Computed values

[HSE06 with r2SCAN's spin-orbit shift] vertical WSe2/MgPSe3 heterostructure of monolayers: theoretical band gap of MgPSe3 = 3.04 eV, theoretical band gap of WSe2 = 1.72 eV
[HSE06 with r2SCAN's spin-orbit shift] vertical W0.25Mo0.75S2/SnSe2 heterostructure of monolayers: theoretical band gap of SnSe2 = 1.45 eV, theoretical band gap of W0.25Mo0.75S2 = 2.06 eV